Simulation summary

Within LDA+SOC, Ta5NbC4 [P4/m] (at 1.5 GPa) is found to have a density of states within about 0.2 eV of the Fermi level of 0.416 states/eV per atom. ScCu2Al3 [P6/mmm] was studied in LDA, where its density of states within about 0.2 eV of the Fermi level equals 0.289 states/eV per atom. PdCuIn2 [Fm-3m] was studied in r2SCAN, where its density of states within about 0.2 eV of the Fermi level equals 0.210 states/eV per atom and its mean Fermi velocity equals 13.27 10⁵ m/s. Within PBEsol+D3(BJ), Ag2ZnGeTe4 [I-42m] is found to have a density of states within about 0.2 eV of the Fermi level of 0.126 states/eV per atom.